Task: estimate the r²SCAN+rVV10 result for phenol adsorbed on Si(100)-(2×1), with one Cl on each dimer atom (adsorbed without dissociation, 0.85/nm²).
Answer: distortion energy of the surface on adsorption 0.00 eV, ΔE_def of the adsorbate 0.00 eV, adsorbate-surface interaction energy E_int at the adsorbed geometry -0.35 eV and E_ads,nl (nonlocal dispersion part of the adsorption energy) -0.23 eV

Task: estimate the r²SCAN+rVV10 result for trimethylindium (TMIn) adsorbed on a bare Cu(111) slab (adsorbed without dissociation, 1.14/nm²) (remark: at best metastable, as a reacted form is lower in r2SCAN+rVV10).
Answer: distortion energy of the surface on adsorption 0.01 eV, ΔE_def of the adsorbate 0.31 eV, adsorbate-surface interaction energy E_int at the adsorbed geometry -1.46 eV and E_ads,nl (nonlocal dispersion part of the adsorption energy) -0.53 eV

Task: estimate the r²SCAN+rVV10 result for Ta(NMe2)5 adsorbed on fluorinated monoclinic HfO2(-111), with 18.3 F per nm² (adsorbed without dissociation, 0.76/nm²) (remark: the surface is metastable, as it has a lower form; a bond of the surface opens).
Answer: distortion energy of the surface on adsorption 2.76 eV, ΔE_def of the adsorbate 1.79 eV, adsorbate-surface interaction energy E_int at the adsorbed geometry -6.44 eV and E_ads,nl (nonlocal dispersion part of the adsorption energy) -0.48 eV

Task: estimate the r²SCAN+rVV10 result for Ti(OiPr)4 adsorbed on Si0.5Ge0.5(100)-(2×1), with one H on each dimer atom (adsorbed without dissociation, 0.41/nm²) (remark: one random arrangement of the alloy).
Answer: distortion energy of the surface on adsorption 0.01 eV, ΔE_def of the adsorbate 0.04 eV, adsorbate-surface interaction energy E_int at the adsorbed geometry -0.81 eV and E_ads,nl (nonlocal dispersion part of the adsorption energy) -0.59 eV

Task: estimate the r²SCAN+rVV10 result for CO2 adsorbed on Ru(0001), with a quarter layer of O in hcp hollows (2×2) (coverage 0.99 per nm², intact).
Answer: distortion energy of the surface on adsorption 0.02 eV, ΔE_def of the adsorbate 0.01 eV, adsorbate-surface interaction energy E_int at the adsorbed geometry -0.50 eV, E_ads,nl (nonlocal dispersion part of the adsorption energy) -0.22 eV, zero-point energy change upon adsorption (ΔZPE) 0.01 eV and top harmonic vibrational wavenumber of the adsorbate 2385 1/cm

Q: What does r²SCAN+rVV10 give for distorted cubic TaN(100), bare, with adsorbed SiHCl3 (adsorbed without dissociation, 0.65/nm²) (remark: partly dissociated, with a bond stretched by over 18%; the thin slab distorts; the surface is metastable, as it has a lower form; at best metastable, as a reacted form is lower in r2SCAN+rVV10)?
A: The distortion energy of the surface on adsorption is 0.97 eV, the ΔE_def of the adsorbate is 5.23 eV, the adsorbate-surface interaction energy E_int at the adsorbed geometry is -9.24 eV, the E_ads,nl (nonlocal dispersion part of the adsorption energy) is -0.59 eV, the zero-point energy change upon adsorption (ΔZPE) is -0.02 eV and the top harmonic vibrational wavenumber of the adsorbate is 2175 1/cm.

Q: What does r²SCAN+rVV10 give for NF3 adsorbed on bare α-quartz SiO2(0001), closed by siloxane bridges (coverage 0.70 per nm², intact)?
A: The distortion energy of the surface on adsorption is 0.00 eV, the ΔE_def of the adsorbate is 0.00 eV, the adsorbate-surface interaction energy E_int at the adsorbed geometry is -0.20 eV, the E_ads,nl (nonlocal dispersion part of the adsorption energy) is -0.13 eV, the zero-point energy change upon adsorption (ΔZPE) is 0.01 eV and the top harmonic vibrational wavenumber of the adsorbate is 1044 1/cm.

Q: What does r²SCAN+rVV10 give for H2 on the Ge(100)-(2×1):Cl surface, one Cl on every dimer atom (adsorbed without dissociation, 0.78/nm²)?
A: The distortion energy of the surface on adsorption is 0.00 eV, the ΔE_def of the adsorbate is 0.00 eV, the adsorbate-surface interaction energy E_int at the adsorbed geometry is -0.04 eV, the E_ads,nl (nonlocal dispersion part of the adsorption energy) is -0.03 eV, the zero-point energy change upon adsorption (ΔZPE) is 0.02 eV and the top harmonic vibrational wavenumber of the adsorbate is 4406 1/cm.

Q: What does r²SCAN+rVV10 give for Hf(OMe)4 adsorbed on hydroxylated α-Al2O3(0001), with 15.3 bridging OH per nm² (adsorbed without dissociation, 0.73/nm²)?
A: The distortion energy of the surface on adsorption is 1.00 eV, the ΔE_def of the adsorbate is 1.74 eV, the adsorbate-surface interaction energy E_int at the adsorbed geometry is -4.63 eV and the E_ads,nl (nonlocal dispersion part of the adsorption energy) is -0.68 eV.

Q: What does r²SCAN+rVV10 give for 3-hexyne adsorbed on amorphous Si3N4 with 4.3 NH2 and 4.3 NH per nm² (adsorbed without dissociation, 0.86/nm²) (remark: one small patch, and a learned potential made the glass; the surface is metastable, as it has a lower form; at best metastable, as a reacted form is lower in r2SCAN+rVV10)?
A: The distortion energy of the surface on adsorption is 0.06 eV, the ΔE_def of the adsorbate is 0.01 eV, the adsorbate-surface interaction energy E_int at the adsorbed geometry is -0.80 eV and the E_ads,nl (nonlocal dispersion part of the adsorption energy) is -0.40 eV.

Q: What does r²SCAN+rVV10 give for Si(nPr)(OMe)3 adsorbed on bare TiN(100) (adsorbed without dissociation, 0.56/nm²)?
A: The distortion energy of the surface on adsorption is 0.72 eV, the ΔE_def of the adsorbate is 4.07 eV, the adsorbate-surface interaction energy E_int at the adsorbed geometry is -7.07 eV and the E_ads,nl (nonlocal dispersion part of the adsorption energy) is -0.90 eV.

Task: estimate the r²SCAN+rVV10 result for Hf(OMe)4 adsorbed on hydroxylated monoclinic ZrO2(-111), with 4.5 bridging OH per nm² (adsorbed without dissociation, 0.75/nm²) (remark: a bond of the surface opens).
Answer: distortion energy of the surface on adsorption 1.39 eV, ΔE_def of the adsorbate 2.24 eV, adsorbate-surface interaction energy E_int at the adsorbed geometry -7.80 eV and E_ads,nl (nonlocal dispersion part of the adsorption energy) -0.81 eV